Simulation summary

We ran r2SCAN ΔSCF on r2SCAN+rVV10 geometries on a C atom (in C9H17HfN2; bonded to 3 H and N; one of 4 alike) of the adsorbed product of the step HfCp(NMe2)3 → Hf(C5H5)(NMe2)2* + NMe2* on bare Si(100), with buckled dimers (p(2×2)) (coverage 0.85 per nm²) (remark: its lab check passed, but had no case like this; the product may have lower forms) and found that its EB(C 1s) (adsorbate-free surface E_vac = 0, calibrated to one experimental line) is 290.75 eV.
When an O atom (bonded to 1 Ga and 2 Zn; 3.77 Å from the defect) at interstitial H (charge +1; as a hydroxyl; nearest metals Zn at 2.2 Å, Zn at 2.6 Å, In at 2.6 Å, In at 2.7 Å and In at 2.8 Å) in amorphous mixed oxide of indium, gallium and zinc in the atomic proportions 4:2:3 is calculated with LAK on r2SCAN geometries (remark: such values missed their lab check; a learned potential made the glass), the C_Q (e²qQ/h) of ¹⁷O is 3.23 MHz.
When Ca3TlN (space group Pm-3m) (r2SCAN structure) is calculated with r²SCAN, the product of bulk resistivity and electron mean free path, ρ₀λ, for constant mean free path is 17.2 ×10⁻¹⁶ Ω m².
We ran r2SCAN+rVV10 on Ir_3 on clean IrO2(110) (most favorable lying-down configuration) (remark: the thin slab distorts) and found that its shortest Ir-Ir internuclear distance in the cluster is 2.29 Å, its shortest distance to a surface O atom is 1.94 Å, its net Bader charge of the cluster is 1.19 e, its cluster net spin magnetic moment from Hirshfeld analysis is 0.2 μB and its cluster–support adhesion energy, E_adh (gas-phase cluster fixed in the adsorbed geometry as reference, positive for binding) is 9.28 eV.
When the reaction AsH3(g) → AsH2* + H* (dissociative adsorption) at neighbouring atoms of two dimers in one row (bare Ge and bare Ge) on clean Ge(001)-2×1 (2.56 nm² cell) is calculated with r2SCAN+rVV10, the ZPE correction to the activation barrier, relative to the adsorbed state is -0.10 eV, the ΔE_ZPE of the TS with respect to the separated reactants is -0.04 eV, the zero-point correction to E_ads before reaction is 0.06 eV and the change in zero-point energy from the separated reactants to the product is 0.04 eV.
When the gas-phase reaction WOF4(PH3) → WOF4 + PH3 is calculated with a collision-limit estimate on ωB97M(2)//PBE0-D3(BJ) (remark: not checked against measurements), the upper-bound log10 k(p→∞) at 200 °C, with k in s⁻¹ is 11.0, the upper-bound log10 k(p→∞) at 300 °C, with k in s⁻¹ is 11.9 and the upper-bound log10 k(p→∞) at 400 °C, with k in s⁻¹ is 12.5.
We ran r2SCAN ΔSCF on an In atom (with a share of the trapped electrons; neighbours O at 2.23, 2.34, 2.36 and 2.60 Å; nearest metal In at 3.09 Å; 1.5 Å from the defect) at an O vacancy holding one H (charge -1; as H on metal; the missing O was bonded to 3 In; nearest metals In at 1.5 Å, In at 2.2 Å, Ga at 2.5 Å, In at 2.7 Å and In at 3.5 Å) in amorphous mixed oxide of indium, gallium and zinc in the atomic proportions 3:1:2 (remark: not checked against measurements; a learned potential made the glass; it may ionize in a larger cell; metals trap two of the electrons, and in HSE06 such forms are almost never as stable as charge +1; includes a lasting rearrangement of the glass; without the cell's charged background, about 0.2 eV higher per unit of positive charge) and found that its In 3d chemical shift in binding energy, referenced to the average of all In sites in the defect-free film is -0.31 eV.
We ran PBEsol (partly with r2SCAN force constants) + T-matrix on Cr on C's site in C (space group Fd-3m) (neutral, 2 unpaired electrons) (remark: not checked against measurements; leaves out scattering by the defect's spin or reorientation; from a small supercell, whose images affect the defect strongly) and found that its resonance frequency for phonon scattering is 6.8 THz.
When the gas-phase ion-pair formation e⁻ + CoMe(CO)2 → CoMe(CO)⁻ + CO⁺ + e⁻ is calculated with ωB97M-V//ωB97X-D3(BJ) (remark: not checked against measurements; unsure, as CCSD(T) disagrees; spin-contaminated), the thermochemical threshold at 0 K is 13.93 eV.
We ran r²SCAN on an In atom (bonded to 5 O; 3.20 Å from the defect) at interstitial H (charge -1; as H on metal; nearest metals Zn at 1.6 Å, Ga at 1.8 Å, In at 3.0 Å, In at 3.2 Å and Zn at 3.3 Å) in amorphous mixed oxide of indium, gallium and zinc in the atomic proportions 2:1:1 (remark: such values missed their lab check, which had only other elements; a learned potential made the glass; usually not the lowest form at this charge) and found that its ¹¹⁵In NMR quadrupolar coupling parameter C_Q is 157 MHz and its EFG tensor asymmetry is 0.47.
We ran LDA on r2SCAN geometries on the inclusion of four cubically stacked layers on (0001) in Ti (space group P63/mmc) (both faces together) (remark: not checked against measurements) and found that its planar fault energy is 562 mJ/m².
When tetragonal (P42/nmc) Hf0.5Zr0.5O2 with Ca on 6.25% of the cation sites and compensating vacancies on 3.12% of the O sites (clamped to the polar phase's (111) plane at +2% biaxial strain, in its own lowest orientation, one quasi-random Hf15Zr15Ca2O62 cell) is calculated with LDA (remark: not checked against measurements; the tetragonal cell is distorted, and is tetragonal only on average), the shortest axis of the pseudocubic unit cell is 5.069 Å, the length of the middle pseudocubic axis is 5.075 Å and the longest edge of the pseudocubic cell is 5.152 Å.
When the reaction O-H* + HfCl4 → O-HfCl3* + HCl on a-Si2N2O with NH2, OH and NH surface densities of 1.7, 3.4 and 3.4 nm⁻² (simulation cell cross-section 1.18 nm²) is calculated with ωB97M-V//r2SCAN+rVV10 (remark: not checked against measurements; its edge-sharing tetrahedra may be unusually reactive; one patch of a glass that a learned potential made; the adsorbed by-product has given its proton to another atom; the slab has a lower form), the ΔEr for forming the adsorbed products from the non-interacting reactants is -1.11 eV and the desorption energy E_des of the gas-phase product is 0.64 eV.
When Be on the Si site in zinc-blende Ge0.5Si0.5 (space group F-43m, cubic) (ordered structure, -2 charge state, defect concentration 1×10²⁰ cm⁻³, electron-phonon scattering neglected) is calculated with r2SCAN + T-matrix and Boltzmann transport (remark: this method missed its lab check on dopants that give free carriers; the change in the bonds probably reaches beyond the atoms calculated; the real, disordered material conducts heat much less well), the lattice thermal conductivity κL at room temperature in the mass-only approximation for defect scattering is 119 W/(m·K) and the κL (300 K, defect IFC perturbation only) is 97.8 W/(m·K).
We ran r2SCAN+rVV10 on a substrate-free HfO2 film 8 cation layers thick, cut parallel to the (-101) plane of the monoclinic P21/c crystal (clean slab) (remark: not checked against measurements) and found that its separation of cation layers 1 and 2 (layer 1 outermost, mean of the two faces) is 1.788 Å, its separation of cation layers 2 and 3 (layer 1 outermost, mean of the two faces) is 1.953 Å, its separation of cation layers 3 and 4 (layer 1 outermost, mean of the two faces) is 1.984 Å and its separation of cation layers 4 and 5 (layer 1 outermost, mean of the two faces) is 1.943 Å.
When the gas-phase ion-pair formation e⁻ + WClBr2 → WBr2⁺ + Cl⁻ + e⁻ is calculated with PBE0-D3(BJ)//ωB97X-D3(BJ) (remark: not checked against measurements), the thermochemical threshold at 0 K is 8.76 eV.
We ran scalar-relativistic r2SCAN on a pair of neutral Li and Ne atoms in vacuum (lowest-lying state found, central collision (b = 0), energy in the centre-of-mass frame) (remark: not checked against measurements) and found that its r_min(E = 1 eV) is 1.457 Å, its r_min(E = 3 eV) is 1.228 Å, its r_min(E = 10 eV) is 0.990 Å, its r_min(E = 30 eV) is 0.776 Å, its r_min(E = 100 eV) is 0.524 Å and its r_min(E = 300 eV) is 0.3118 Å.
We ran r2SCAN+rVV10 + harmonic transition-state theory on rescaled r2SCAN geometries and vibrations on B migration by the interstitial mechanism in TiSi2 (space group Fddd) (with a the shortest axis and c the longest, in the fastest direction, along [010]) (remark: not checked against measurements) and found that its base-10 logarithm of the diffusivity D (m²/s) at 100 °C is -29.1, its base-10 logarithm of the diffusivity D (m²/s) at 400 °C is -18.7, its base-10 logarithm of the diffusivity D (m²/s) at 800 °C is -13.9, its apparent activation energy of the diffusion coefficient at 400 °C is 1.72 eV and its base-10 logarithm of the Arrhenius prefactor for diffusion in m²/s at 400 °C is -5.8.
When the reaction O-H* + AlHMe2 → O-AlMe2* + H2 (AlHMe2 = hydridodimethylaluminium) on methylated amorphous SiO2 with 2.8 Si-CH3/nm² and 1.4 OH/nm² (model of SiOCH) (1.45 nm² surface unit cell, gas-phase pressure of 10 Pa) is calculated with transition-state theory on ωB97M-V//r2SCAN+rVV10 (remark: r2SCAN+rVV10 missed its lab check on sticking probabilities; one patch of a glass that a learned potential made; the slab may have a lower form), the log10(r_net / s⁻¹) per site at 150 °C, competing reactions neglected is 4.5, the log10(r_net / s⁻¹) per site at 250 °C, competing reactions neglected is 4.4, the log10(r_net / s⁻¹) per site at 350 °C, competing reactions neglected is 3.9 and the log10(r_net / s⁻¹) per site at 450 °C, competing reactions neglected is 3.4.
We ran a mean-field microkinetic model on r2SCAN+rVV10//rev-vdW-DF2 (worse than guessing on published processes) on thermal ALD cycle IrH(PF3)4/purge/CH3CH2I/purge/H2/purge for Ir growth on Ir(111) (doses: 10 Pa for 2 s then 100 Pa for 10 s then 100 Pa for 10 s, with 5 s purges) (remark: this model missed its lab check; self-limited growth; the precursor alone deposits more if its residues can form a compound; may be a numerical spike; growth that counts as self-limited may still rise with the dose) and found that its net Ir deposition per ALD cycle at 400 °C is 0.53 atoms/nm².
We ran r²SCAN on interstitial H near the interface of pseudomorphic Si on Si0.75Ge0.25(001) (8.2 Å into the Si0.75Ge0.25 from interface 1, 2 Si neighbours at charge +1, 1 Si at charge -1) (remark: one site in one model; the same calculation in HSE06 missed its lab check) and found that its disproportionation energy U_eff for 2 D^q → D^(q+1) + D^(q−1), q = 0 is -0.29 eV.
When the gas-phase reaction SnH3Cl → SnH2 + HCl is calculated with r2SCAN-D4//PBE0-D3(BJ) (remark: not checked against measurements), the reaction enthalpy at 298 K is 172.6 kJ/mol.
When an O atom (bonded to 2 Ga and 2 Zn; 3.66 Å from the defect) at interstitial H (charge -1; as a hydroxyl; nearest metals Ga at 2.5 Å, Ga at 2.6 Å, Ga at 2.6 Å, In at 2.7 Å and Ga at 3.4 Å) in amorphous mixed oxide of indium, gallium and zinc in the atomic proportions 1:2:1 is calculated with r²SCAN (remark: not checked against measurements; a learned potential made the glass; metals trap two of the electrons, and in HSE06 such forms are almost never as stable as charge +1; includes a lasting rearrangement of the glass; without the cell's charged background, about 0.2 eV higher per unit of positive charge; with the core hole its sign may differ), the O 1s XPS binding energy shift (initial-state approximation) referenced to the mean of all O sites in the defect-free film is 0.03 eV and the ΔEB(O 1s, initial state) with respect to the same site in the defect-free cell is 0.39 eV.
We ran scalar-relativistic r2SCAN on a pair of neutral Ca and Xe atoms in vacuum (lowest-energy electronic solution found, interaction potential in units of the bare nucleus–nucleus Coulomb energy) (remark: not checked against measurements) and found that its screening function at r = 1.2 Å is 0.00739, its screening function at r = 1.3 Å is 0.00574, its screening function at r = 1.4 Å is 0.00451, its screening function at r = 1.5 Å is 0.00355, its screening function at r = 1.6 Å is 0.00275 and its screening function at r = 1.8 Å is 0.00165.
When a superlattice of alternating (111) layers of rock-salt SrO and BaO (R-3m symmetry, alternating blocks of 1 and 1 cation planes, mechanically free) is calculated with r2SCAN+rVV10 (remark: not checked against measurements), the O contribution to the valence band maximum is 0.90, the Ba contribution to the valence band maximum is 0.06, the normalized projection of the CBM onto Sr atoms is 0.49, the normalized projection of the CBM onto Ba atoms is 0.46 and the normalized projection of the CBM onto O atoms is 0.05.
When the gas-phase reaction HfCl4 + SiH3NHSiH3 → Hf(N(SiH3)2)Cl3 + HCl (second reactant: a molecular model of an imide bridge; surface modeled: silicon nitride) is calculated with r2SCAN-D4//ωB97X-D3(BJ) (remark: not checked against measurements), the enthalpy of reaction at 298 K is 58.7 kJ/mol.
When Pt on Ti's site in rutile TiO2 (space group P42/mnm) is calculated with HSE06, the most positive thermodynamically stable charge state is 2 e.
When the gas-phase dissociative electron attachment e⁻ + SF5Cl → SF5⁻ + Cl is calculated with r2SCAN-D4//ωB97X-D3(BJ) (remark: not checked against measurements), the thermochemical threshold at 0 K is -1.54 eV.
We ran r2SCAN+rVV10 on one CH4 molecule in hydrogenated amorphous silicon carbonitride (a-SiCN:H, 39 at.% H, Si36N22C28H54 cell) (single-cell bottleneck, center-to-nearest-atom distance 2.11 Å in the pristine glass, closest gas–glass approach 1.95 Å between H and H) (remark: the glass is a bond-switching model) and found that its length of the jump through the saddle point is 2.6 Å, its maximum host-atom displacement between the endpoints of the migration step is 1.2 Å, its barrier height of that single hop above the higher of its two minima, at coarser numerical settings is 0.01 eV and its single-jump Ea from the more stable side (coarser settings) is 0.45 eV.
When a (001)-oriented SrTiO3/BaTiO3 perovskite superlattice (1 and 3 cation planes in turn, stress-free, space group Cm, pseudocubic axes a ≤ b) is calculated with LDA (remark: not checked against measurements; omits the quantum motion that keeps real SrTiO3 non-polar), the average polar shift of Ti in the a direction is 0.065 Å, the average Ti polar off-centering along b is 0.065 Å and the mean Ti polar displacement along the c axis is 0.064 Å.
When a Ga atom (bonded to 4 O; 2.27 Å from the defect) at interstitial H (charge +1; as a hydroxyl; nearest metals Ga at 2.3 Å, Zn at 2.5 Å, Ga at 2.5 Å, Ga at 2.5 Å and Zn at 2.8 Å) in amorphous mixed oxide of indium, gallium and zinc in the atomic proportions 1:4:1 is calculated with r²SCAN (remark: not checked against measurements; a learned potential made the glass; without the cell's charged background, about 0.2 eV higher per unit of positive charge; with the core hole its sign may differ), the Ga 1s XPS binding energy shift (initial-state approximation) referenced to the mean of all Ga sites in the defect-free film is 0.21 eV and the ΔEB(Ga 1s, initial state) with respect to the same site in the defect-free cell is 0.26 eV.
We ran LC-ωPBE-D3(BJ)/SMD//B3LYP-D4 on the aqueous cleavage of the Si-O bond of Si(OH)3-OSO2OH (a cluster model of SiO2 in sulfuric acid) by acid hydrolysis with H3O⁺ (3 further explicit waters, etchant at 1 mol/L, associative path) (remark: this method missed its lab check; probably too high, as the hydronium must stay beside the bond) and found that its Gibbs energy of activation at 25 °C taken as the largest increase from the reactants or any preceding minimum is 33.2 kJ/mol and its log10 of the pseudo-first-order Eyring rate constant per bond in s⁻¹ at 25 °C and 1 mol/L etchant is 7.0.